Computed values

IrAl5Cu (space group P-6m2), +3% biaxial strain in the (0001) plane by PET-OMAD-S (machine-learned potential) => energy relative to the unstrained cell 10.41 meV/atom, mean in-plane stress, positive in tension 3.497 GPa
ordered W0.5Mo0.5Se2 (space group P-6m2, hexagonal), -2.25% uniaxial strain along [0001], other dimensions held by DFT (LDA) => energy relative to the unstrained cell 2.357 meV/atom, uniaxial stress, positive in tension -1.576 GPa